Simulation summary

When a neutral hafnium-on-manganese antisite defect in HfMnO$_{3}$ (R3c) (40-atom cell) is calculated with WC (remark: doubtful: the moment doesn't fit the electron count, so bands are partly filled on this k-mesh), the net magnetic moment of the simulation cell (spin only) is 3.297 Bohr magnetons and the largest local spin magnetic moment μ$_{spin}$ is 4.219 Bohr magnetons.
We ran DFT-r2SCAN on substitutional tellurium on the antimony site (site 1 of 5) in Al$_{2}$In$_{4}$PSb$_{5}$ (P3m1) (1 in 15) (remark: doubtful: the moment doesn't fit the electron count, so bands are partly filled on this k-mesh) and found that its net magnetic moment of the simulation cell (spin only) is 0.515 Bohr magnetons and its largest local spin magnetic moment μ$_{spin}$ is 0.040 Bohr magnetons.
When a neutral vacancy on the arsenic sublattice (site 2 of 2) in Al$_{3}$PAs$_{2}$ (P3m1) (54-atom cell) is calculated with revPBE+D3 (remark: doubtful: the moment doesn't fit the electron count, so bands are partly filled on this k-mesh), the net magnetic moment of the simulation cell (spin only) is 0.749 Bohr magnetons and the largest local spin magnetic moment μ$_{spin}$ is 0.048 Bohr magnetons.
We ran DFT-PBE on substitutional arsenic on the sulfur site in zinc-blende beryllium sulphide (6.25% As) (remark: doubtful) and found that its net magnetic moment of the simulation cell (spin only) is 0.093 Bohr magnetons and its largest local spin magnetic moment μ$_{spin}$ is 0.021 Bohr magnetons.
When a neutral vacancy on the yttrium sublattice in M'-yttrium tantalate (P2/c) (24-atom cell) is calculated with revTPSS, the net magnetic moment of the simulation cell (spin only) is 3 Bohr magnetons and the largest local spin magnetic moment μ$_{spin}$ is 0.429 Bohr magnetons.
We ran DFT-PBE on N substituting for O (site 3 of 3) in Mg4ZnO5 (R-3m) (1 in 20) and found that its net magnetic moment of the simulation cell (spin only) is 1 Bohr magnetons and its largest local spin magnetic moment μ$_{spin}$ is 0.445 Bohr magnetons.
We ran PW91 on a neutral Mg vacancy in zinc-blende MgSe (F-43m) (32-atom cell) and found that its net magnetic moment of the simulation cell (spin only) is 2 Bohr magnetons and its largest local spin magnetic moment μ$_{spin}$ is 0.169 Bohr magnetons.
When substitutional manganese on the zinc site (site 4 of 4) in ordered Mg$_{0.2}$Zn$_{0.8}$O (R3m) (1 in 12) is calculated with DFT (LDA), the net magnetic moment of the simulation cell (spin only) is 4.938 Bohr magnetons and the largest local spin magnetic moment μ$_{spin}$ is 4.600 Bohr magnetons.